DFT results

Crystal	System	Functional	Remark	Transition level above valence band of amorphous La2O3 (0/-2) [eV]
an O vacancy near the interface of amorphous La2O3 on amorphous HfO2	1.3 Å into the amorphous HfO2 from interface 1, at a site bonded to 3 Hf + 1 La	r²SCAN	one site in one model; the glass itself may hold the carrier; not converged with the cell's size; the same calculation in HSE06 missed its lab check	3.50